DFT results

Compound  Space group  Case  Functional  Remark  Result
a-SiO₂ surface at a coverage of 4.1 OH/nm²  -  band of the torsion of OH bonded to Si (one mode per cell) at the reacting site before the step O-H* + Hf(NEtMe)4 → O-Hf(NEtMe)3* + HNEtMe, cell area 1.5 nm²  r²SCAN+rVV10  such values missed their lab check in r2SCAN+rVV10; one small patch, and a learned potential made the glass; less sure, as it couples to atoms that were held  harmonic vibrational frequency 504 cm⁻¹; vibrational wavenumber in the harmonic approximation with hydrogen exchanged for deuterium 365 cm⁻¹
H-passivated Si(001)-2×1  -  band of the Ge-H stretch of GeH2 bonded to two Si (the higher in wavenumber of 2 such; one mode per cell) at the reacting site before the step H* + H* → H2(g) (with one atom from each of two neighbouring top atoms that aren't dimerised (SiH-H and GeH-H); each site atom also has an outer H), cell area 2.4 nm²  rev-vdW-DF2  -  harmonic vibrational frequency 2038 cm⁻¹
β-Si₃N₄(0001) with 6.0 NH₂/nm² and 6.0 NH/nm²  -  band of the rock of NH2 bonded to Si (the lower in wavenumber of 2 such; one mode per cell) at the reacting site after the step N-MoF5* + N2H4 → N-MoF4(NHNH2)* + HF (earlier: MoF6 binds at N-H and loses F as HF; one surface proton had also moved), cell area 1.5 nm²  r²SCAN+rVV10  such values missed their lab check in r2SCAN+rVV10; the product may have lower forms; less sure, as it couples to atoms that were held  harmonic vibrational frequency 792 cm⁻¹; vibrational wavenumber in the harmonic approximation with hydrogen exchanged for deuterium 616 cm⁻¹
monoclinic HfO₂  -  N substitutional on O next to a N substitutional on O, charge +3, at a 3-fold site of O, C1 symmetry, local vibrational mode: the only one, mainly a stretch of N-N  PBEsol at r²SCAN's lattice  its lab check passed, but had no case like this  harmonic frequency 1825 cm⁻¹
4H-SiC  #186  O interstitial defect next to a P substitutional on Si, 4H polytype, charge +1, C1 symmetry, local vibrational mode: the highest of 3 found about its light atoms, an asymmetric C-O-Si stretch  HSE06 at r²SCAN's lattice  the defect has a further local mode, which wasn't calculated  harmonic frequency 1324 cm⁻¹
bare Ru(0001)  -  band of the up-and-down vibration of H bonded to three Ru (one mode per cell) at the reacting site before the step Cl* + H* → HCl (earlier: HCl dissociates at a bond to H), 1.0 nm² cell  rev-vdW-DF2  such values missed their lab check in r2SCAN+rVV10  harmonic vibrational frequency 1103 cm⁻¹
diamond-cubic Ge  Fd-3m  Si on Ge's site, at the measured lattice, charge 0, Td symmetry, local vibrational mode: the only one, 3-fold degenerate  HSE06  -  vibrational wavenumber in the harmonic approximation using a cell with 64 sites and a single k point 394 cm⁻¹
alpha-Al2O3  R-3c  Hf on Al's site next to interstitial O, charge +1, C1 symmetry, local vibrational mode: the 2nd highest of 2, mainly a stretch of Al-O  RPBE at r²SCAN's lattice  its lab check passed, but had no case like this; may lie within the host's longitudinal optical band  harmonic frequency 903 cm⁻¹
gaseous CaI2⁺  -  doublet, rearranged, cation of: calcium diiodide  ωB97X-D3(BJ)  -  harmonic normal-mode frequency no. 1 of 3 counted from the lowest 113 cm⁻¹; harmonic normal-mode frequency no. 2 of 3 counted from the lowest 201 cm⁻¹; harmonic normal-mode frequency no. 3 of 3 counted from the lowest 290 cm⁻¹
monoclinic ZrO₂  -  H interstitial defect next to an Al substitutional on Zr, charge -2, C1 symmetry, local vibrational mode: the 3rd highest of 3  RPBE at r²SCAN's lattice  -  vibrational wavenumber in the harmonic approximation using a cell with 72 sites and a single k point 939 cm⁻¹
hydroxyl-terminated wurtzite-type ZnO(101̄0) with 3.0 terminal and 3.0 bridged OH per nm² plus 3.0 coadsorbed H₂O per nm²  -  band of the bend of OH bonded to Zn (mixed with the torsion of OH2 bonded to Zn; 4 modes per cell), cell area 1.3 nm²  rev-vdW-DF2  such values missed their lab check in r2SCAN+rVV10  intensity-weighted band center in the harmonic approximation 708 cm⁻¹
α-GaN  -  H interstitial defect next to a P substitutional on N, charge +1, Cs symmetry, local vibrational mode: the 2nd highest of 6 found about its light atoms, a bend or wag of H across its bond to N  r2SCAN  the structure may be metastable in r2SCAN  harmonic frequency 1103 cm⁻¹; harmonic LVM frequency ω after D-for-H substitution at the defect 810 cm⁻¹; harmonic vibrational frequency with one ¹⁴N atom 1.02 Å from the defect's H replaced by ¹⁵N 1102 cm⁻¹
MgO  Fm-3m  vacancy of Mg next to interstitial H, charge -1, C4v symmetry, local vibrational mode: the highest of 2, mainly a stretch of O-H  HSE06 at r²SCAN's lattice  -  harmonic frequency 3552 cm⁻¹
gaseous CoCl2Br⁻  -  quartet, anion of: bromodichlorocobalt  ωB97X-D3(BJ)  -  harmonic normal-mode frequency no. 1 of 6 counted from the lowest 77 cm⁻¹; harmonic normal-mode frequency no. 2 of 6 counted from the lowest 88 cm⁻¹; harmonic normal-mode frequency no. 3 of 6 counted from the lowest 99 cm⁻¹; harmonic normal-mode frequency no. 4 of 6 counted from the lowest 238 cm⁻¹; harmonic normal-mode frequency no. 5 of 6 counted from the lowest 341 cm⁻¹; harmonic normal-mode frequency no. 6 of 6 counted from the lowest 373 cm⁻¹
beta-Ga₂O₃  #12  O interstitial next to a Ti substitutional on Ga, charge +1, at a 6-fold site of Ga and a 3-fold site of O, C1 symmetry, local vibrational mode: the only one, mainly a stretch of O-O  HSE06 at r²SCAN's lattice  its lab check passed, but had no case like this  harmonic frequency 990 cm⁻¹
gaseous Li(OH)  -  name: hydroxolithium  ωB97X-D3(BJ)  -  harmonic normal-mode frequency no. 1 of 4 counted from the lowest 399 cm⁻¹; harmonic normal-mode frequency no. 2 of 4 counted from the lowest 409 cm⁻¹; harmonic normal-mode frequency no. 3 of 4 counted from the lowest 970 cm⁻¹; harmonic normal-mode frequency no. 4 of 4 counted from the lowest 4042 cm⁻¹
zinc-blende ZnSe  -  H interstitial defect next to a Se vacancy defect, charge +1, C2v symmetry, local vibrational mode: the highest of 3, an asymmetric Zn-H-Zn stretch  HSE06 at r²SCAN's lattice  rough, as the stretch pulls hard on its neighbours  vibrational wavenumber in the harmonic approximation using a cell with 64 sites and a single k point 1165 cm⁻¹
gaseous SFBr⁻  -  doublet, anion of: bromofluorosulfur  ωB97X-D3(BJ)  -  harmonic normal-mode frequency no. 1 of 3 counted from the lowest 108 cm⁻¹; harmonic normal-mode frequency no. 2 of 3 counted from the lowest 174 cm⁻¹; harmonic normal-mode frequency no. 3 of 3 counted from the lowest 557 cm⁻¹
ordered Hf₀.₅Zr₀.₅O₂  #7  H interstitial defect next to an Al substitutional on Zr, polar orthorhombic phase, Hf and Zr in alternate (001) planes, charge -2, C1 symmetry, local vibrational mode: the highest of 3  RPBE at r²SCAN's lattice  -  vibrational wavenumber in the harmonic approximation using a cell with 96 sites and a single k point 1494 cm⁻¹
gaseous AlF3⁺  -  doublet, cation of: aluminium trifluoride  ωB97X-D3(BJ)  -  harmonic normal-mode frequency no. 1 of 6 counted from the lowest 156 cm⁻¹; harmonic normal-mode frequency no. 2 of 6 counted from the lowest 194 cm⁻¹; harmonic normal-mode frequency no. 3 of 6 counted from the lowest 334 cm⁻¹; harmonic normal-mode frequency no. 4 of 6 counted from the lowest 518 cm⁻¹; harmonic normal-mode frequency no. 5 of 6 counted from the lowest 667 cm⁻¹; harmonic normal-mode frequency no. 6 of 6 counted from the lowest 1080 cm⁻¹
rutile GeO₂  #136  H interstitial defect, charge +1, Cs symmetry, local vibrational mode: the 3rd highest of 4, a bend or wag of H across its bond to O  PBEsol at r²SCAN's lattice  -  harmonic frequency 953 cm⁻¹
gaseous Sc(OH)  -  name: hydroxoscandium  ωB97X-D3(BJ)  -  harmonic normal-mode frequency no. 1 of 4 counted from the lowest 283 cm⁻¹; harmonic normal-mode frequency no. 2 of 4 counted from the lowest 298 cm⁻¹; harmonic normal-mode frequency no. 3 of 4 counted from the lowest 745 cm⁻¹; harmonic normal-mode frequency no. 4 of 4 counted from the lowest 4002 cm⁻¹
InGaZnO₄  #10  H interstitial defect next to a Li substitutional on Zn, Ga and Zn ordered in rows, charge 0, C1 symmetry, local vibrational mode: the 2nd highest of 3, a bend or wag of H across its bond to O  PBEsol at r²SCAN's lattice  -  harmonic frequency 1234 cm⁻¹